Calculated properties

HSE06 ΔSCF on r²SCAN geometries gives an In atom (with a share of the trapped electrons; neighbours O at 2.19, 2.20, 2.26, 2.28 and 2.44 Å; nearest metal Ga at 3.07 Å; 1.91 Å from the defect) at an O vacancy (charge 0; the missing O was bonded to 2 In and 2 Ga; nearest metals Ga at 1.7 Å, In at 1.9 Å, Ga at 2.6 Å, In at 2.7 Å and Ga at 3.6 Å) in amorphous In-Ga-Zn oxide (In:Ga:Zn = 2:3:1) (remark: not checked against measurements; a learned potential made the glass) a core-level In 3d binding-energy shift (relative to its element's mean in the defect-free film) of -0.29 eV.

rev-vdW-DF2 predicts that a single Sc_Mo defect on a site 2.3 Å under the stepped (321) surface of Mo has a height of Sc above the clean surface's top atoms of -2.32 Å, a displacement of Sc from the lattice site of 0.02 Å, a distance from Sc to the nearest Mo of 2.69 Å, a Bader charge of Sc of 1.20 e and a largest displacement of a host atom of 0.22 Å.

rev-vdW-DF2 predicts that a bilayer of GaSe-type Ga2SeTe (Te-Ga-Ga-Se from the bottom) on SnSe2 sliding from AbC AbbA to AbC BccB stacking (bottom-up stacking notation, uppercase anions, strained into a commensurate 1×1 cell) (remark: not checked against measurements; rough, as the gap is nearly or fully closed) has a change in the electrostatic potential step (vacuum above minus below) of 77.3 mV and a switchable 2D polarization (half the magnitude of the change in the vertical dipole per area) of 0.342 pC/m.

HSE06 on r²SCAN geometries gives a Zn atom (bonded to 4 O; 2.86 Å from the defect) at an O vacancy (charge +2; the missing O was bonded to 1 Ga and 2 Zn; nearest metals Zn at 2.3 Å, Zn at 2.4 Å, Zn at 2.9 Å, Ga at 3.0 Å and Ga at 3.1 Å) in amorphous In-Ga-Zn oxide (In:Ga:Zn = 1:3:6) (remark: such values missed their lab check; a learned potential made the glass; includes a lasting rearrangement of the glass) a quadrupole coupling C_Q of ⁶⁷Zn of 30.6 MHz.

HSE06 hybrid DFT gives the V_N + 2H defect close to the interface of SiO2 on the polar faces of GaN (1.3 Å from the SiO2/Ga-face GaN(0001) interface (interface 1), on the GaN side) (remark: one site in one model; the defect moves or rebonds away from this site; includes a wider rearrangement of the stack; not checked against measurements) a binding energy (positive if bound) relative to 2 free H atoms (charge 0 before and after) of 4.13 eV, a binding energy (positive if bound) relative to 2 free H atoms (charge -1 before and after) of 4.83 eV and a binding energy (positive if bound) relative to 2 free H atoms (Fermi level at the CBM of GaN) of 4.83 eV.

RPBE gives interstitial B at the coincidence interface of Si-terminated NiSi2(111) with Ta-terminated WC-type TaN(0001) (one solute atom per 0.88 nm², matched at 7:12 surface cells, rotated by 10.9°, TaN strained by -1% and -1%) (remark: not checked against measurements; an idealized interface, with no sites tried inside the TaN) a segregation energy from an interstitial site in bulk NiSi2 (negative if bound) (most stable site) of -3.01 eV.

r2SCAN meta-GGA predicts that an In vacancy near the interface of HfO2 on In-terminated InAs(001) (3.5 Å into the InAs from interface 2, the lower cation-terminated (001) face of InAs against HfO2, at a site bonded to 4 As) (remark: one site in one model; not converged with the cell's size; the same calculation in HSE06 missed its lab check) has an effective correlation energy U (charge -1) of 0.63 eV.

r²SCAN+rVV10 on rescaled r²SCAN geometries predicts that sulfur trapped by the aluminum vacancy in Al3Ru2 (#139) (lowest-energy Al site) (remark: not checked against measurements) has a log10 of the vacancies per host atom needed to trap half of the S (100 °C) of -66.1, a log10 of the vacancies per host atom needed to trap half of the S (400 °C) of -37.0 and a log10 of the vacancies per host atom needed to trap half of the S (800 °C) of -23.5.

rev-vdW-DF2 predicts that cleavage of Si3H8* into SiH3SiHSiH3* and H* on CsCl-structured RuSi(110) with Ru/Si termination and 12.3 preadsorbed O per nm² (slab cell with a surface area of 0.97 nm²) (remark: not checked against measurements; the surface itself rearranges; the layer rearranges into a lower form than its reference; an adsorbed state may be short-lived; it may split as it lands; the layer has a lower arrangement that the search missed; the search may have missed a lower arrangement of the layer; may include a further rebuilding of the surface) has a reaction energy (each species adsorbed separately) of -0.48 eV.

one-shot HSE06 on r²SCAN+rVV10 orbitals and geometries predicts that an unsupported (110) slab of rutile GeO2 (space group P42/mnm) containing 4 cation layers (2×1 cell, 1 × (O → 2 F) on each face, 36 Å² cell) (remark: this method missed its lab check; the k-mesh can miss a band edge) has an ionisation energy (from the bulk band edge, mean of both faces) of 10.02 eV.

HSE06 hybrid DFT gives a substitutional oxygen impurity at the nitrogen site in wurtzite AlN (μ_tot(q = 0) = 1 μB, μ_tot(q = -1) = 0 μB) (remark: one charge is never the lowest (negative U)) a mass-weighted displacement ΔQ between the charge states (0/-1) of 3.90 amu^½ Å and a largest displacement of an atom between the charge states (0/-1) of 0.76 Å.

r²SCAN+rVV10 gives polar orthorhombic (Pca21) Hf0.5Zr0.5O2 with Y on 6.25% of the cation sites and H on 3.12% of the anion sites (stress-free, one quasi-random Hf15Zr15Y2O62H2 cell) a volume per cation site of 33.76 Å³ and a mean polar displacement of the anions from their fluorite sites of 0.279 Å.